Simulation summary

At the PBE0@PBE level, α-Sn2P2O7 (space group P21/c) (+3% biaxial strain in the (001) plane) shows a calculated smallest direct gap of 5.298 eV.
According to LDA, tetragonal AlTiCN (space group P4/mmm, no. 123) has a density of 4.610 g/cm³, a mean distance to the nearest neighbour of 2.080 Å, a lattice constant a of 2.941 Å, a lattice constant c of 4.200 Å and a mean distance from the Al site to its 6 nearest neighbours of 2.086 Å.